Calculated properties

unsupported 8-cation-layer (101) slab cleaved from ferroelectric o-HfO2 (Pca21), polarization along c, NH3 adsorbed on both sides, 3 per side per 36 Å² surface cell; r2SCAN on r2SCAN+rVV10 geometries (remark: not checked against measurements; includes the effect of the field from its faces' net charge; it may have no barrier to the lower form; only metastable); surface excess energy per unit area relative to the parent crystal and gaseous NH3 at 0 K, averaged over both sides 0.695 J m⁻²; excess energy over the bulk monoclinic (P21/c) polymorph and free NH3 molecules at 0 K 259.0 meV per cation; E_ads per NH3 on the clean slab (negative if exothermic) -1.063 eV
unsupported 5-cation-layer (111) slab cleaved from ferroelectric o-ZrO2 (Pca21), 1 by 2 cell, polar axis c, positive face takes up 1 OH⁻ and negative face an equal number of H⁺ per 92 Å² cell; r2SCAN on r2SCAN+rVV10 geometries (remark: not checked against measurements; includes the effect of the field from its faces' net charge); surface excess energy per unit area relative to the parent crystal and gaseous H2O at 0 K, averaged over both sides 1.133 J m⁻²; excess energy over the bulk monoclinic (P21/c) polymorph and free H2O molecules at 0 K 373.4 meV per cation; ΔE per surface charge pair added by H2O uptake, vs. the bare slab (negative if favorable) -2.468 eV
unsupported 8-cation-layer Hf0.5Zr0.5O2 (112) slab cleaved from the tetragonal P42/nmc phase, 3.6 x 3.6 x 5.2 Å reference cell for hkl, interleaved Hf and Zr planes, uncovered surfaces; PBEsol on r2SCAN+rVV10 geometries (remark: not checked against measurements; the film left that phase as it relaxed, and what it became depends on the search); slab energy in excess of the bulk crystal divided by the total area of both surfaces 1.417 J m⁻²; E − E(bulk monoclinic P21/c) 512.0 meV per cation; absolute difference in E_vac between the top and bottom surfaces 0.00 eV
a free-standing (010) film of 3 cation layers cut from β (C2/m) Ga2O3, indexed on a 12.2 × 3.0 × 5.8 Å cell, bare; r2SCAN on r2SCAN+rVV10 geometries (remark: not checked against measurements; the film left that phase as it relaxed, and what it became depends on the search); slab energy in excess of the bulk crystal divided by the total area of both surfaces 1.114 J m⁻²; energy relative to the bulk β (C2/m) phase 800.9 meV per cation; absolute difference in E_vac between the top and bottom surfaces 0.00 eV
freestanding (0001)-oriented film of wurtzite AlN (P63mc, 6 cation layers thick), (2×2) surface cell, NH2⁻ on the positive face and H⁺ on the negative face, 2 of each added per 33 Å²; r2SCAN on r2SCAN+rVV10 geometries (remark: not checked against measurements; unsure, as the film's gap is nearly or fully closed in r2SCAN+rVV10; includes the effect of the field from its faces' net charge); surface excess energy per unit area relative to the parent crystal and gaseous NH3 at 0 K, averaged over both sides 1.319 J m⁻²; 0 K formation energy E_form relative to wurtzite bulk (P63mc) and NH3(g) 228.6 meV per cation; ΔE per surface charge pair added by NH3 uptake, vs. the bare slab (negative if favorable) -5.225 eV
a free-standing (100) film of 2 cation layers cut from rutile (P42/mnm) TiO2, bare; one-shot HSE06 on r2SCAN+rVV10 orbitals and geometries (remark: not checked against measurements; the film left that phase as it relaxed, and what it became depends on the search); slab energy in excess of the bulk crystal divided by the total area of both surfaces 0.682 J m⁻²
freestanding (-201)-oriented film of θ-phase Al2O3 (C2/m, 2 cation layers thick), bare slab, Miller indices for a 11.8 × 2.9 × 5.6 Å cell; r2SCAN+rVV10 (remark: not checked against measurements; the film left that phase as it relaxed, and what it became depends on the search); slab energy in excess of the bulk crystal divided by the total area of both surfaces 1.240 J m⁻²; energy relative to the bulk α (corundum, R-3c) phase 872.2 meV per cation; absolute difference in E_vac between the top and bottom surfaces 1.65 eV
freestanding (0001)-oriented film of wurtzite GaN (P63mc, 5 cation layers thick), pristine surface; PBEsol on r2SCAN+rVV10 geometries (remark: not checked against measurements; unsure, as the film's gap is nearly or fully closed in r2SCAN+rVV10; includes the effect of the field from its faces' net charge; it may have no barrier to the lower form; only metastable); slab energy in excess of the bulk crystal divided by the total area of both surfaces 3.031 J m⁻²; energy relative to bulk wurtzite (P63mc) 664.7 meV per cation